Computed values

Q: What does rev-vdW-DF2 give for Zn incorporated on the Sb sublattice in Ge₂SbGaTe₅ in P3m1 (substituted fraction x = 1/4)?
A: The density of states within about 0.4 eV of the Fermi level is 0.350 states/eV per atom.

Q: What does GGA-PBEsol give for theta-tantalum nitride?
A: The density of states within about 0.4 eV of the Fermi level is 0.054 states/eV per atom.

Q: What does GGA-PBEsol give for Ti₃SeS₂ in P6̄m2?
A: The density of states within about 0.4 eV of the Fermi level is 0.373 states/eV per atom.

Q: What does GGA-PBE give for C substituting for N in ZrN in I4/mmm (under -0.75% of biaxial strain in the (001) plane, 25% C)?
A: The density of states within about 0.4 eV of the Fermi level is 0.281 states/eV per atom.

Q: What does GGA-PBE give for Fe incorporated on the Ni sublattice in NiAs-type nickel antimonide (25% Fe doping)?
A: The density of states within about 0.4 eV of the Fermi level is 0.643 states/eV per atom.

Task: estimate the GGA-PBE result for Zr incorporated on the Ti sublattice (site 2 of 2) in Ti₂HfCN₂ in Imm2 (substituted fraction x = 1/10).
Answer: density of states within about 0.4 eV of the Fermi level 0.342 states/eV per atom

Task: estimate the r2SCAN+rVV10 result for Bi incorporated on the Ge sublattice in PtPdGeSi in P2₁/m (substituted fraction x = 1/8).
Answer: density of states within about 0.4 eV of the Fermi level 0.273 states/eV per atom

Task: estimate the revTPSS result for Nb2VCN2 in Amm2.
Answer: density of states within about 0.4 eV of the Fermi level 0.501 states/eV per atom

Q: What does DFT-LDA give for Co incorporated on the Ni sublattice in nickel ditelluride in C2/m (-0.75% biaxial strain in the (101̄0) plane, 1/8 doping)?
A: The density of states within about 0.4 eV of the Fermi level is 0.524 states/eV per atom.

Task: estimate the LAK result for Ag incorporated on the Ru sublattice (site 1 of 2) in WMoRu₆ in P6̄m2 (16.7% Ag doping).
Answer: density of states within about 0.4 eV of the Fermi level 0.711 states/eV per atom

Q: What does r²SCAN give for Fe incorporated on the Ir sublattice in rutile iridium oxide (substituted fraction x = 1/8)?
A: The density of states within about 0.4 eV of the Fermi level is 0.446 states/eV per atom and the spin polarisation near the Fermi level is 5.26 %.

Q: What does vdW-DF-C09 give for Li₇Mg in P6̄m2?
A: The density of states within about 0.4 eV of the Fermi level is 0.448 states/eV per atom.

Task: estimate the revPBE+D3(BJ) result for a neutral O interstitial defect in LiAg₂ in P3̄m1 (27-atom host supercell) (remark: doubtful).
Answer: density of states within about 0.4 eV of the Fermi level 0.241 states/eV per atom

Task: estimate the RPBE result for IrPdGe in P4/nmm (remark: doubtful: the average over energy may be far from the value at the Fermi level itself, and can even change the other way).
Answer: density of states within about 0.4 eV of the Fermi level 0.674 states/eV per atom

Q: What does r²SCAN give for a neutral Mo antisite on the Si site (site 3 of 5) in W₂MoGeSi₅ in I4mm (36-atom host supercell)?
A: The density of states within about 0.4 eV of the Fermi level is 0.253 states/eV per atom.

Q: What does r²SCAN give for Rh₂NiPtPb₈ in P422?
A: The density of states within about 0.4 eV of the Fermi level is 0.564 states/eV per atom and the energy of mixing from RhPtPb4 and RhNiPb4 in the I422 structure is 0.667 meV/atom.